crystal; system; functional; mean La–C bond distance [angstrom]; shortest intermolecular carbon–hydrogen contact distance [angstrom]; closest approach of carbon atoms in different molecules [angstrom]; closest approach of hydrogen atoms in different molecules [angstrom]; shortest intermolecular lanthanum–carbon contact distance [angstrom]
La(C5H5)3 in solid form; molecules joined by long bonds, space group P21/c, 8 formula units per primitive cell, hypothetical packing copied from the Ho analogue; rev-vdW-DF2; 2.853; 2.52; 3.29; 2.17; 2.94